First-principles data

With PBEsol, we obtain for Ni$_{2}$GaSb (Pmn2$_{1}$) a lattice constant a of 3.632 Å, a lattice constant b of 5.541 Å, a lattice constant c of 5.866 Å, a density of 8.689 g/cm³, a mean distance to the nearest neighbour of 2.419 Å and a shortest distance from Ni to its first shell of neighbours of 2.381 Å.